Simulation summary

Within r2SCAN+rVV10, CsTl$_{4}$Cl$_{5}$ [Immm] is found to have a shortest Tl–Cl distance of 3.13 Å and a shortest Cs–Cl distance of 3.24 Å.